DFT (PBEsol) predicts that NiRh3 in R-3m has a formation energy of 0.04 eV per atom.